First-principles data

Crystal & Case & Functional & Isotropic ¹¹B hyperfine coupling a [MHz] & Axial ¹¹B hyperfine coupling b (A∥ = a + 2b) [MHz] & Quadrupole coupling eQVzz/h of ¹¹B [MHz] & Net spin on the atom (in its Voronoi cell) [electrons] \\
\hline
hexagonal BN & Va_B-N_B, at the measured lattice, charge +1, spin 1, about C2v symmetry, nucleus: B with 3 N at 1.47 to 1.48 Å, 2.46 Å from the atom with the most spin & PBEsol on HSE06 geometries & -0.29 & 2.01 & 2.84 & 0.073 \\